According to B2GP-PLYP-D3(BJ)//ωB97X-D3(BJ), gaseous VI2 (name: vanadium diiodide) (remark: not checked against measurements; an electronic state is unsure; probably a little low, as the bonds to iodine come out too short) has a first VDE of the corresponding monoanion of 2.07 eV. At the HSE06 on r2SCAN geometries level, a Zn atom (bonded to 4 O; 3.97 Å from the defect) at an O vacancy holding two H (charge 0; as two H on metals; the missing O was bonded to 4 Zn; nearest metals Zn at 1.7 Å, Zn at 1.8 Å, Zn at 2.8 Å, Zn at 2.9 Å and Zn at 3.7 Å) in amorphous Ga-Zn mixed oxide with a molar Ga-to-Zn ratio of 1:5 (remark: such values missed their lab check; a learned potential made the glass) shows a ⁶⁷Zn quadrupolar coupling constant C_Q of 8.6 MHz. At the GGA-PBEsol level, tetragonal CaNi₂Si₂ in I4/mmm, #139 (r2SCAN structure) shows a mean Fermi velocity vF of 5.63 ×10⁵ m/s. According to r2SCAN on r2SCAN+rVV10 geometries, intact adsorbed aniline on amorphous SiO₂ with a surface OH density of 4.1 nm⁻² (coverage 0.69 per nm²) (remark: one small patch, and a learned potential made the glass; the surface is metastable, as it has a lower form) has an E_vac(with adsorbate) − E_vac(without adsorbate) of 0.00 eV. According to transition-state theory on optB88-vdW//r2SCAN+rVV10, tetrakis(dimethylamido)hafnium adsorbed on a full inhibitor layer of trimethylamine (bound by NMe3 → C3H8N* + ½ H2; 3.4 per nm²), less one molecule per cell, on clean tungsten (110) surface (1.48 nm² cell, gas at 10 Pa) (remark: not checked against measurements; with estimated vibrations) has a common logarithm of the fraction of sites occupied by the intact molecule at equilibrium at 250 °C, disregarding reactions of -6.4. At the HSE level, Y on Si's site in β-Si3N4 in P63/m (charge -2, spin 1/2, about Cs symmetry, nucleus: Si with 4 N at 1.72 to 1.73 Å, 7.39 Å from the atom with the most spin) (remark: this charge is never the stable one; the isotropic part lacks core polarization) shows an isotropic hyperfine constant a(²⁹Si) of -10.2 MHz and a ²⁹Si anisotropic hyperfine parameter b (with A∥ = a + 2b) of -0.55 MHz. According to optB88-vdW//rev-vdW-DF2, SiH₂F/RhSi(011) (MnP-type, Si-terminated, axes b < a < c) (remark: the same calculation in rev-vdW-DF2 missed its lab check; some starts fell apart, so it may be short-lived) has a formation energy relative to HF(g), SiH₄(g) and H₂(g) of -2.29 eV. According to r2SCAN+rVV10//rev-vdW-DF2, cyclo[C(CHCH₃)CHCHCHCH]* → cyclo[C(CHCH₂)CHCHCHCH]* + H* on Rh(211) (remark: not checked against measurements; the slab's lower magnetic state isn't used) has an energy change of the surface reaction, each species adsorbed on its own of -0.42 eV. At the CCSD(T)//ωB97X-D3(BJ) level, gaseous AlMe2(OH) (name: hydroxodimethylaluminium) (remark: not checked against measurements; the ion is at best metastable) shows an adiabatic EA of -0.10 eV and a first VDE of the corresponding monoanion of 0.61 eV. At the one-shot HSE06 on r2SCAN+rVV10 orbitals and geometries level, a free-standing (11-20) film of 8 cation layers cut from α (corundum, R-3c) Al2O3 (indexed on a 4.8 × 4.8 × 13.0 Å cell, bare) (remark: not checked against measurements) shows a surface formation energy (mean of both faces) of 2.12 J/m^2 and an energy relative to the bulk α (corundum, R-3c) phase of 294.7 meV per cation. At the ωB97X-D3(BJ) level, the gas-phase oxidative addition Ru(chd)(CO)2 + Si2H6 → Ru(SiH3)2(chd)(CO)2 (chd: 1,3-cyclohexadiene) (remark: the path may end in a higher isomer of the product) shows an entropy of reaction at 298 K and 1 bar of -184.5 J/(mol K) and a zero-point vibrational energy contribution to the heat of reaction of 12.1 kJ mol⁻¹. According to scalar-relativistic r2SCAN, the arsenic–tin neutral-atom pair in isolation (lowest electronic state found, spin-unrestricted) (remark: spin-contaminated, so the true ground state's may differ) has a net unpaired electron count at an internuclear distance of 0.4 Å of 1.